Relaxed structures from a DFT study of In on Zn's site at the Zn core of the 30° Shockley partial in ZnSe (F-43m)

They can include metastable forms and reference structures, such as a clean host or a free molecule. Learned potentials proposed many of the starting structures, and made any amorphous part.

The defect in the perfect supercell (InSe288Zn287, net moment 0.7 μB), relaxed in r2SCAN:
576
Lattice="20.8208 -19.63 0 20.8208 19.63 0 0 0 16.0279" pbc="T T T"
Se 20.821 -17.176 0
Zn 23.135 -16.36 0
Se 16.193 -13.901 0
Se 23.13 -13.907 0
Zn 18.507 -13.085 0
Zn 25.442 -13.093 0.001
Se 11.567 -10.631 -0.001
Se 18.505 -10.633 0
Se 25.438 -10.638 0.001
Zn 13.88 -9.814 0
Zn 20.817 -9.816 0
Zn 27.748 -9.826 0.007
Se 13.88 -7.361 -0.001
Se 20.815 -7.363 0
Se 27.731 -7.368 0.007
Zn 9.256 -6.543 -0.001
Zn 16.192 -6.545 0
Zn 23.125 -6.544 0.001
Se 9.255 -4.09 0
Se 16.193 -4.091 -0.001
Se 23.131 -4.091 0
Se 30.064 -4.083 0.003
Se 37.023 -4.084 0.005
Zn 4.631 -3.272 0
Zn 11.568 -3.274 -0.001
Zn 18.506 -3.275 -0.001
Zn 25.439 -3.269 0.002
Se 4.628 -0.819 0
Se 11.568 -0.82 0
Se 18.508 -0.822 -0.001
Se 25.445 -0.817 0
Se 32.382 -0.787 0.007
Se 39.332 -0.814 0
Zn 0.007 0.002 0.001
Zn 6.942 -0.004 0
Zn 13.881 -0.006 0
Zn 20.82 -0.003 -0.001
Zn 27.755 0.005 0.002
Zn 34.705 0.015 0.007
Se 6.939 2.45 0
Se 13.882 2.449 0
Se 20.822 2.451 -0.001
Se 27.76 2.456 0
Se 34.701 2.463 0.001
Zn 9.253 3.262 0.001
Zn 16.197 3.26 -0.001
Zn 23.134 3.27 -0.001
Zn 30.071 3.28 0
Zn 37.017 3.279 0.001
Se 9.25 5.718 0.001
Se 16.199 5.716 0.001
Se 23.137 5.724 -0.001
Se 30.074 5.731 -0.001
Zn 11.565 6.519 0.003
Zn 18.513 6.534 0
Zn 25.449 6.543 -0.001
Zn 32.387 6.547 0
Se 11.564 8.984 0.005
Se 18.514 8.991 0
Se 25.45 8.996 -0.001
Zn 13.892 9.732 0.016
Zn 20.831 9.812 0
Zn 27.763 9.817 -0.001
Se 20.829 12.266 0.001
Se 27.764 12.269 -0.001
Zn 16.273 13.102 0.016
Zn 23.145 13.087 -0.001
Se 23.138 15.54 0
Zn 18.527 16.366 0.003
Zn 30.017 -6.528 0.057
Zn 32.353 -3.223 0.056
Se 13.955 12.213 0.122
Zn 19.665 -16.357 2.004
Se 19.662 -13.905 2.003
Se 26.602 -13.908 2.004
Zn 15.037 -13.083 2.004
Zn 21.974 -13.089 2.004
Se 15.036 -10.631 2.003
Se 21.972 -10.636 2.004
Se 28.913 -10.638 2.005
Zn 10.411 -9.813 2.003
Zn 17.349 -9.815 2.003
Zn 24.283 -9.819 2.006
Se 10.411 -7.361 2.003
Se 17.348 -7.362 2.003
Se 24.277 -7.364 2.006
Se 31.225 -7.367 2.011
Zn 12.724 -6.544 2.003
Zn 19.66 -6.545 2.003
Zn 26.581 -6.542 2.015
Se 5.786 -4.09 2.003
Se 12.724 -4.091 2.003
Se 19.663 -4.092 2.003
Se 26.597 -4.089 2.005
Se 33.546 -4.083 2.01
Zn 8.099 -3.273 2.003
Zn 15.037 -3.275 2.003
Zn 21.974 -3.273 2.004
Zn 28.903 -3.262 2.014
Zn 35.865 -3.26 2.013
Se 1.16 -0.818 2.004
Se 8.098 -0.82 2.003
Se 15.038 -0.821 2.003
Se 21.977 -0.82 2.003
Se 28.914 -0.813 2.005
Se 35.859 -0.813 2.005
Zn 3.474 0 2.004
Zn 10.411 -0.005 2.003
Zn 17.351 -0.006 2.003
Zn 24.288 0 2.003
Zn 31.221 0.021 2.015
Zn 38.177 0.005 2.005
Se 10.41 2.449 2.004
Se 17.353 2.447 2.003
Se 3.47 2.453 2.003
Se 24.291 2.453 2.003
Se 31.228 2.467 2.006
Se 38.171 2.456 2.003
Zn 5.783 3.268 2.004
Zn 12.724 3.26 2.004
Zn 19.666 3.266 2.003
Zn 26.603 3.274 2.003
Zn 33.544 3.28 2.005
Se 12.726 5.717 2.006
Se 19.668 5.721 2.003
Se 26.605 5.726 2.003
Se 33.544 5.73 2.004
Zn 8.094 6.534 2.005
Zn 15.045 6.516 2.011
Zn 21.982 6.54 2.003
Zn 28.917 6.547 2.003
Se 15.052 8.974 2.021
Se 21.982 8.994 2.003
Se 28.918 8.999 2.003
Zn 10.402 9.803 2.014
Zn 17.366 9.803 2.006
Zn 24.296 9.814 2.003
Se 17.375 12.261 2.02
Se 24.296 12.268 2.003
Zn 19.691 13.088 2.01
Zn 26.61 13.087 2.003
Se 19.671 15.54 2.006
Zn 21.987 16.36 2.004
Zn 33.52 -6.528 2.07
Se 20.821 -17.177 4.007
Zn 23.134 -16.36 4.007
Se 16.192 -13.904 4.007
Se 23.132 -13.906 4.007
Zn 18.506 -13.087 4.007
Zn 25.445 -13.09 4.007
Se 11.566 -10.631 4.007
Se 18.504 -10.634 4.007
Se 25.444 -10.636 4.007
Zn 13.879 -9.814 4.007
Zn 20.816 -9.817 4.007
Zn 27.754 -9.819 4.01
Se 13.879 -7.361 4.006
Se 20.814 -7.364 4.008
Se 27.753 -7.364 4.008
Zn 9.257 -6.543 4.006
Zn 16.191 -6.545 4.006
Zn 23.123 -6.544 4.01
Zn 30.06 -6.541 4.017
Se 9.255 -4.09 4.006
Se 16.193 -4.092 4.006
Se 23.13 -4.091 4.007
Se 30.071 -4.088 4.008
Se 37.019 -4.089 4.008
Zn 4.632 -3.271 4.007
Zn 11.568 -3.274 4.007
Zn 18.506 -3.276 4.006
Zn 25.439 -3.269 4.009
Zn 32.38 -3.26 4.017
Se 4.629 -0.818 4.007
Se 11.568 -0.821 4.007
Se 18.508 -0.823 4.006
Se 25.444 -0.817 4.007
Se 32.386 -0.811 4.008
Se 39.33 -0.817 4.007
Zn 0.004 0.001 4.007
Zn 6.942 -0.002 4.007
Zn 13.882 -0.006 4.007
Zn 20.82 -0.003 4.006
Zn 27.754 0.005 4.009
Zn 34.7 0.007 4.01
Se 13.882 2.448 4.007
Se 6.94 2.452 4.007
Se 20.823 2.45 4.006
Se 27.759 2.457 4.007
Se 34.701 2.457 4.007
Zn 9.254 3.266 4.007
Zn 16.198 3.258 4.008
Zn 23.134 3.27 4.006
Zn 30.07 3.281 4.01
Zn 37.015 3.275 4.007
Se 9.253 5.721 4.007
Se 16.202 5.712 4.011
Se 23.137 5.723 4.005
Se 30.073 5.732 4.008
Zn 11.566 6.533 4.008
Zn 18.514 6.534 4.008
Zn 25.449 6.544 4.006
Zn 32.387 6.547 4.007
Se 11.567 8.991 4.009
Se 18.517 8.99 4.01
Se 25.451 8.997 4.006
Zn 13.88 9.801 4.014
Zn 20.831 9.811 4.008
Zn 27.763 9.817 4.006
Se 13.891 12.26 4.023
Se 20.835 12.265 4.011
Se 27.765 12.27 4.006
Zn 16.205 13.09 4.014
Zn 23.148 13.087 4.008
Se 23.139 15.54 4.007
Zn 18.515 16.362 4.008
Zn 19.665 -16.358 6.01
Se 19.662 -13.905 6.01
Se 26.603 -13.907 6.01
Zn 15.036 -13.085 6.01
Zn 21.976 -13.088 6.01
Se 15.035 -10.633 6.01
Se 21.974 -10.635 6.01
Se 28.915 -10.636 6.01
Zn 10.411 -9.813 6.01
Zn 17.348 -9.816 6.01
Zn 24.285 -9.817 6.01
Se 10.411 -7.36 6.01
Se 17.346 -7.363 6.01
Se 24.285 -7.363 6.01
Se 31.229 -7.364 6.01
Zn 12.724 -6.544 6.01
Zn 19.657 -6.545 6.01
Zn 26.594 -6.543 6.01
Zn 33.539 -6.54 6.01
Se 5.787 -4.089 6.01
Se 12.724 -4.091 6.01
Se 19.661 -4.092 6.01
Se 26.6 -4.09 6.01
Se 33.545 -4.088 6.01
Zn 8.1 -3.272 6.01
Zn 15.037 -3.275 6.01
Zn 21.972 -3.272 6.01
Zn 28.909 -3.267 6.01
Zn 35.86 -3.266 6.01
Se 1.159 -0.818 6.01
Se 8.098 -0.819 6.01
Se 15.038 -0.822 6.01
Se 21.976 -0.819 6.01
Se 28.915 -0.815 6.01
Se 35.859 -0.816 6.01
Zn 3.473 -0.001 6.01
Zn 10.412 -0.004 6.01
Zn 17.352 -0.009 6.01
Zn 24.286 0.001 6.01
Zn 31.226 0.008 6.01
Zn 38.174 0.003 6.01
Se 17.355 2.444 6.01
Se 3.47 2.453 6.01
Se 10.411 2.451 6.01
Se 24.29 2.454 6.01
Se 31.229 2.459 6.01
Se 38.171 2.455 6.01
Zn 5.783 3.269 6.01
Zn 12.725 3.264 6.01
Zn 19.667 3.265 6.01
Zn 26.601 3.275 6.01
Zn 33.543 3.276 6.01
Se 12.726 5.72 6.01
Se 19.671 5.719 6.01
Se 26.604 5.727 6.01
Se 33.543 5.728 6.01
Zn 8.094 6.538 6.01
Zn 15.041 6.531 6.01
Zn 21.983 6.539 6.01
Zn 28.916 6.549 6.01
Se 15.045 8.987 6.01
Se 21.985 8.993 6.01
Se 28.918 9.001 6.01
Zn 10.405 9.81 6.01
Zn 17.358 9.809 6.01
Zn 24.298 9.814 6.01
Se 17.361 12.264 6.01
Se 24.301 12.267 6.01
Zn 19.676 13.087 6.01
Zn 26.613 13.088 6.01
Se 19.669 15.54 6.01
Zn 21.984 16.359 6.01
Se 20.821 -17.177 8.013
Zn 23.134 -16.36 8.013
Se 16.192 -13.904 8.013
Se 23.132 -13.906 8.013
Zn 18.506 -13.087 8.013
Zn 25.445 -13.09 8.013
Se 11.566 -10.631 8.013
Se 18.504 -10.634 8.013
Se 25.444 -10.636 8.013
Zn 13.879 -9.814 8.013
Zn 20.816 -9.817 8.013
Zn 27.754 -9.819 8.011
Se 13.879 -7.361 8.014
Se 20.814 -7.364 8.012
Se 27.754 -7.364 8.012
Zn 9.257 -6.543 8.014
Zn 16.191 -6.545 8.014
Zn 23.123 -6.544 8.01
Zn 30.06 -6.541 8.003
Se 9.255 -4.09 8.014
Se 16.193 -4.092 8.014
Se 23.13 -4.091 8.013
Se 30.071 -4.088 8.012
Se 37.019 -4.089 8.011
Zn 4.632 -3.271 8.013
Zn 11.568 -3.274 8.013
Zn 18.506 -3.276 8.014
Zn 25.439 -3.269 8.011
Zn 32.38 -3.261 8.003
Se 4.629 -0.818 8.013
Se 11.568 -0.821 8.013
Se 18.508 -0.823 8.014
Se 25.444 -0.817 8.013
Se 32.386 -0.812 8.012
Se 39.33 -0.817 8.013
Zn 0.004 0.001 8.013
Zn 6.942 -0.002 8.013
Zn 13.882 -0.006 8.013
Zn 20.82 -0.003 8.014
Zn 27.754 0.005 8.011
Zn 34.701 0.007 8.01
Se 13.882 2.448 8.013
Se 6.94 2.452 8.013
Se 20.823 2.45 8.014
Se 27.759 2.456 8.013
Se 34.701 2.457 8.013
Zn 9.254 3.266 8.013
Zn 16.198 3.258 8.011
Zn 23.134 3.27 8.014
Zn 30.07 3.281 8.01
Zn 37.015 3.275 8.013
Se 9.253 5.721 8.013
Se 16.202 5.712 8.008
Se 23.137 5.723 8.014
Se 30.073 5.732 8.012
Zn 11.566 6.533 8.012
Zn 18.514 6.534 8.012
Zn 25.449 6.544 8.014
Zn 32.387 6.547 8.013
Se 11.567 8.991 8.011
Se 18.517 8.99 8.01
Se 25.451 8.997 8.014
Zn 13.88 9.801 8.006
Zn 20.831 9.811 8.012
Zn 27.763 9.817 8.014
Se 13.891 12.26 7.996
Se 20.835 12.265 8.008
Se 27.765 12.27 8.014
Zn 16.206 13.09 8.006
Zn 23.147 13.087 8.011
Se 23.139 15.54 8.013
Zn 18.516 16.362 8.012
Zn 33.521 -6.528 9.949
Zn 19.665 -16.357 10.016
Se 19.661 -13.905 10.017
Se 26.602 -13.908 10.017
Zn 15.037 -13.083 10.016
Zn 21.974 -13.089 10.016
Se 15.036 -10.631 10.017
Se 21.972 -10.636 10.016
Se 28.914 -10.638 10.015
Zn 10.411 -9.813 10.017
Zn 17.349 -9.815 10.017
Zn 24.283 -9.819 10.014
Se 10.411 -7.361 10.017
Se 17.348 -7.362 10.017
Se 24.276 -7.364 10.014
Se 31.225 -7.367 10.01
Zn 12.724 -6.544 10.017
Zn 19.66 -6.545 10.017
Zn 26.581 -6.542 10.004
Se 5.786 -4.09 10.017
Se 12.724 -4.091 10.017
Se 19.663 -4.092 10.017
Se 26.597 -4.089 10.015
Se 33.546 -4.084 10.01
Zn 8.099 -3.273 10.017
Zn 15.037 -3.275 10.017
Zn 21.974 -3.273 10.017
Zn 28.903 -3.262 10.006
Zn 35.865 -3.261 10.007
Se 1.16 -0.818 10.016
Se 8.098 -0.82 10.017
Se 15.038 -0.821 10.017
Se 21.977 -0.82 10.017
Se 28.914 -0.813 10.015
Se 35.859 -0.813 10.015
Zn 3.474 0 10.016
Zn 10.411 -0.005 10.017
Zn 17.351 -0.006 10.017
Zn 24.288 0.001 10.017
Zn 31.221 0.021 10.005
Zn 38.177 0.005 10.015
Se 10.41 2.449 10.016
Se 17.353 2.447 10.017
Se 3.47 2.453 10.017
Se 24.291 2.453 10.017
Se 31.228 2.467 10.014
Se 38.171 2.456 10.016
Zn 5.783 3.268 10.017
Zn 12.724 3.26 10.016
Zn 19.666 3.266 10.017
Zn 26.603 3.274 10.016
Zn 33.544 3.28 10.014
Se 12.726 5.717 10.014
Se 19.668 5.721 10.017
Se 26.605 5.726 10.017
Se 33.544 5.73 10.016
Zn 8.094 6.535 10.015
Zn 15.045 6.516 10.009
Zn 21.981 6.54 10.017
Zn 28.917 6.547 10.017
Se 15.053 8.974 9.998
Se 21.982 8.994 10.017
Se 28.918 8.999 10.017
Zn 10.402 9.802 10.007
Zn 17.366 9.803 10.013
Zn 24.296 9.814 10.017
Se 17.376 12.261 9.999
Se 24.296 12.268 10.017
Zn 19.691 13.088 10.009
Zn 26.61 13.087 10.017
Se 19.671 15.54 10.014
Zn 21.987 16.36 10.016
Se 13.956 12.212 11.896
Se 20.821 -17.176 12.02
Zn 23.135 -16.36 12.02
Se 16.193 -13.901 12.02
Se 23.13 -13.907 12.02
Zn 18.507 -13.085 12.02
Zn 25.442 -13.093 12.019
Se 11.567 -10.631 12.02
Se 18.505 -10.633 12.02
Se 25.438 -10.638 12.019
Zn 13.88 -9.814 12.02
Zn 20.817 -9.816 12.02
Zn 27.748 -9.826 12.013
Se 13.88 -7.361 12.021
Se 20.815 -7.363 12.02
Se 27.73 -7.368 12.013
Zn 9.256 -6.543 12.021
Zn 16.192 -6.545 12.02
Zn 23.125 -6.544 12.02
Zn 30.017 -6.528 11.964
Se 9.255 -4.09 12.02
Se 16.193 -4.091 12.021
Se 23.131 -4.091 12.02
Se 30.064 -4.084 12.018
Se 37.023 -4.084 12.015
Zn 4.631 -3.272 12.02
Zn 11.568 -3.274 12.021
Zn 18.506 -3.275 12.021
Zn 25.439 -3.269 12.018
Zn 32.353 -3.223 11.964
Se 4.628 -0.819 12.02
Se 11.568 -0.821 12.02
Se 18.508 -0.822 12.021
Se 25.445 -0.818 12.02
Se 32.382 -0.787 12.012
Se 39.332 -0.814 12.02
Zn 0.007 0.002 12.019
Zn 6.942 -0.004 12.02
Zn 13.881 -0.006 12.02
Zn 20.82 -0.003 12.02
Zn 27.755 0.005 12.018
Zn 34.705 0.015 12.013
Se 6.939 2.45 12.02
Se 13.882 2.449 12.02
Se 20.822 2.451 12.02
Se 27.76 2.456 12.02
Se 34.701 2.463 12.019
Zn 9.253 3.262 12.019
Zn 16.197 3.26 12.02
Zn 23.134 3.27 12.02
Zn 30.071 3.28 12.019
Zn 37.017 3.279 12.019
Se 9.251 5.718 12.02
Se 16.199 5.716 12.019
Se 23.137 5.724 12.021
Se 30.074 5.731 12.02
Zn 11.565 6.52 12.017
Zn 18.513 6.534 12.02
Zn 25.449 6.543 12.02
Zn 32.387 6.547 12.02
Se 11.564 8.985 12.015
Se 18.514 8.991 12.019
Se 25.45 8.997 12.02
Zn 13.892 9.731 12.003
Zn 20.831 9.812 12.02
Zn 27.763 9.817 12.02
Se 20.83 12.266 12.019
Se 27.764 12.269 12.021
Zn 16.274 13.102 12.004
Zn 23.145 13.087 12.02
Se 23.138 15.54 12.02
Zn 18.527 16.366 12.017
Zn 19.67 -16.352 14.024
Se 19.663 -13.901 14.024
Se 26.594 -13.915 14.024
Zn 15.037 -13.083 14.024
Zn 21.977 -13.087 14.024
Se 28.892 -10.654 14.024
Se 15.036 -10.631 14.024
Se 21.973 -10.634 14.024
Zn 10.411 -9.813 14.024
Zn 17.349 -9.815 14.024
Zn 24.284 -9.818 14.024
Se 10.411 -7.361 14.024
Se 17.348 -7.362 14.024
Se 24.28 -7.364 14.024
Se 31.083 -7.417 14.025
Zn 12.724 -6.544 14.024
Zn 19.66 -6.545 14.024
Zn 26.586 -6.54 14.024
In 33.542 -6.545 14.024
Se 5.786 -4.09 14.024
Se 12.724 -4.091 14.024
Se 19.663 -4.092 14.024
Se 26.598 -4.089 14.024
Se 33.545 -3.934 14.024
Zn 8.099 -3.273 14.024
Zn 15.037 -3.275 14.024
Zn 21.974 -3.273 14.024
Zn 28.902 -3.26 14.024
Zn 35.926 -3.224 14.024
Se 1.158 -0.819 14.024
Se 8.098 -0.82 14.024
Se 15.038 -0.821 14.024
Se 21.977 -0.82 14.024
Se 28.914 -0.813 14.024
Se 35.868 -0.788 14.024
Zn 3.472 -0.003 14.024
Zn 10.411 -0.005 14.024
Zn 17.351 -0.006 14.024
Zn 24.288 0.001 14.024
Zn 31.221 0.016 14.024
Zn 38.188 0.019 14.024
Se 3.467 2.45 14.024
Se 10.41 2.449 14.024
Se 17.353 2.448 14.024
Se 24.291 2.453 14.024
Se 31.229 2.464 14.024
Se 38.175 2.466 14.024
Zn 5.78 3.262 14.024
Zn 12.724 3.26 14.024
Zn 19.666 3.266 14.024
Zn 26.603 3.274 14.024
Zn 33.544 3.279 14.024
Se 12.725 5.718 14.024
Se 19.668 5.721 14.024
Se 26.605 5.726 14.024
Se 33.544 5.73 14.024
Zn 8.085 6.518 14.024
Zn 15.043 6.518 14.024
Zn 21.982 6.54 14.024
Zn 28.917 6.547 14.024
Se 15.047 8.983 14.024
Se 21.982 8.994 14.024
Se 28.918 8.999 14.024
Zn 10.388 9.732 14.024
Zn 17.368 9.802 14.024
Zn 24.296 9.814 14.024
Se 17.365 12.262 14.024
Se 24.296 12.268 14.024
Zn 19.686 13.088 14.024
Zn 26.61 13.087 14.024
Se 19.669 15.54 14.024
Zn 21.986 16.359 14.024
